{"compound": "gaseous Sr(triaz)2", "system": "triaz: 1,3-diisopropyltriazenido", "method": "PBE0-D3(BJ)", "Sr-N distance (centre to ligand) [Å]": 2.489, "intrinsic atomic orbital charge on the central Sr [e]": 1.68, "Bader charge on the central Sr [e]": 1.64}